1. Sc6AgGa5 in Cmmm: r2SCAN (remark: metallic, and in good metals electrons carry most of the heat) K/μ 2.22, vl 5.08 km/s, vt 2.70 km/s, mean sound velocity vm 3.01 km/s, ΘD 337 K, minimum lattice thermal conductivity 0.82 W/m·K